{"formula": "Ge-S bond breaking by H₃PO₄(aq) in GeS₂ modeled as a GeH₂(OH)-SGeH₃ cluster", "case": "3 additional explicit water molecules, 1 M etchant, direct pathway without adduct formation", "xc": "LC-ωPBE-D3(BJ)/SMD//B3LYP-D4", "remark": "this method missed its lab check", "free energy of the pre-reaction complex with respect to the isolated reactants at 25 °C [kJ/mol]": 17.5, "Gibbs energy at 25 °C of the activated complex (formation of Ge–O, rupture of Ge–S, 2 hydrogen transfers) taking the separated reactants as zero [kJ/mol]": 85.2, "Gibbs free energy change from the separated reactants to the product complex at 25 °C [kJ/mol]": 32.1}
{"formula": "HF₂⁻ attack on the H-rich nitride or polysilazane model cluster SiH(NH₂)₂-NHSiH₃ in water with rupture of the Si–N bond", "case": "associative pathway, 3 additional explicit waters, etchant concentration 1 mol/L", "xc": "DLPNO-CCSD(T)/CBS//B3LYP-D4 plus ωB97M-V/SMD solvation", "remark": "this method missed its lab check", "free energy of the pre-reaction complex with respect to the isolated reactants at 25 °C [kJ/mol]": 29.2, "relative Gibbs energy of TS1 (Si-F formation, 25 °C, separated reactants taken as zero) [kJ/mol]": 40.7, "Gibbs free energy at 25 °C of adduct intermediate Int1 referenced to the infinitely separated reactants [kJ/mol]": -37.0, "ΔG_TS2 relative to the free reactants (Si-F bond forming, T = 25 °C) [kJ/mol]": 33.2, "relative Gibbs energy of the adduct INT2 (25 °C, separated reactants as zero) [kJ/mol]": 6.1, "TS3 free energy referenced to the free reactants (H transfer, 25 °C) [kJ/mol]": 27.0}